DFT results

[r2SCAN] AlAs (space group F-43m), under a constant hydrostatic pressure of 8 GPa, in tension along [100], other stresses relaxed, stress and strain counted from the hydrostatic state: transverse strain perpendicular to the loading direction and to [010] at 1% tensile strain = -0.4 %, transverse strain perpendicular to the loading direction and to [010] at 2.5% tensile strain = -0.9 %, transverse strain perpendicular to the loading direction and to [010] at 5% tensile strain = -1.8 %, transverse strain perpendicular to the loading direction and to [010] at 7.5% tensile strain = -2.6 %, transverse strain perpendicular to the loading direction and to [010] at 10% tensile strain = -3.3 %, transverse strain perpendicular to the loading direction and to [010] at 12.5% tensile strain = -4.0 %